Simulation summary

amorphous Ga-Zn oxide (Ga:Zn = 5:1), Ga atom (with a share of the trapped electrons; neighbours O at 1.82, 1.85, 1.90 and 1.91 Å; nearest metal Ga at 2.80 Å; 2.4 Å from the defect) at an O vacancy (charge 0; the missing O was bonded to 3 Ga; nearest metals Ga at 1.5 Å, Ga at 1.8 Å, Ga at 2.4 Å, Zn at 3.2 Å and Ga at 3.5 Å) by r²SCAN ΔSCF (remark: not checked against measurements; a learned potential made the glass) → ΔBE(Ga 2p) relative to the Ga mean in the defect-free film 0.04 eV
gallium(III) phosphide, complex of cadmium on the gallium site and nitrogen on the phosphorus site, charge -1, atom: Ga with 1 N at 1.99 Å and 3 P at 2.39 to 2.42 Å, 2.0 Å from the defect by HSE06 ΔSCF on r²SCAN geometries (remark: such values missed their lab check, which had only other elements; one k-point can split like atoms by about 0.3 eV) → Ga 2p core-level shift relative to the perfect crystal -0.14 eV